{"formula": "interface between Ir3V and a-HfO2", "xc": "r²SCAN with HSE06 band edges", "remark": "a learned potential made the glass; doubtful", "barrier height Φ_Bp [eV]": 3.259}
{"formula": "Zr2Si/F-terminated diamond(100) interface", "xc": "r2SCAN", "interfacial energy [J/m²]": -2.01}